Simulation summary

When Ga2NAs (space group P3m1) is calculated with GGA-PBEsol, the volume per atom is 16.6 Å3/atom.
When Ba2TiNbO6 (space group P4/mmm) is calculated with MACE-MPA-0 (machine-learned potential), the volume per atom is 13.8 Å3/atom.